Calculations on LaYSc2O6 [Pm] (at 1.5 GPa) with DFT (PBE) (remark: doubtful) yield an electron effective mass m* of 1.15 m0.
With DFT (PBEsol), we obtain for ordered AlP₀.₅As₀.₅ [R3m, No. 160] a bulk modulus K of 79 GPa.
Calculations on Al2AsSb [P-4m2] with SevenNet-l3i5 (machine-learned potential) yield a V/N of 27.2 Å3/atom.
With GW (G0W0@PBE), we obtain for t-HfO₂ (external pressure of 20 GPa) a calculated lowest direct band-gap energy E_dir of 6.226 eV. In the lab, HfO2 (phase not stated) at ambient pressure shows a smallest direct gap of 5.9 eV.